[optB88-vdW//rev-vdW-DF2] cubic AlMo3 [Pm-3n], (210) facet, outer planes as cut: Mo/Al/Mo/AlMo4 at depths of 0.0/0.6/1.1/1.7 Å (remark: not checked against measurements): workfunction = 4.16 eV
[ωB97M-V/SMD//B3LYP-D4] aqueous oxidation of the Si-C bond of Si(OH)3-CH2SiH3 (a cluster model of SiC or SiCO) by H2SO5, nonconcerted oxidation, 3 additional explicit H₂O, 1 M preformed etchant complex (remark: this method missed its lab check; probably too high, as this functional overestimates saddles with a long O-O bond): gas-phase electronic contribution to the activation free energy at 25 °C = 22.0 kJ/mol, ΔΔG‡_solv (continuum model, 25 °C) = 63.9 kJ/mol, contribution of the zero-point energy change to the free energy of activation at 25 °C = 6.3 kJ/mol, thermal enthalpy component of the free energy barrier at 25 °C = -1.7 kJ/mol, activation entropy term −TΔS‡ at 25 °C = 58.1 kJ/mol